amorphous InGaZnO4 (cooled at 270 K/ps), Zn atom (bonded to 4 O; 2.74 Å from the defect) at an O vacancy (charge +2; the missing O was bonded to 1 In, 1 Ga and 2 Zn; nearest metals Ga at 2.2 Å, In at 2.4 Å, Zn at 2.7 Å, Zn at 2.9 Å and Ga at 3.3 Å) by LAK on r²SCAN geometries (remark: such values missed their lab check; a learned potential made the glass) → C_Q (e²qQ/h) of ⁶⁷Zn -30.5 MHz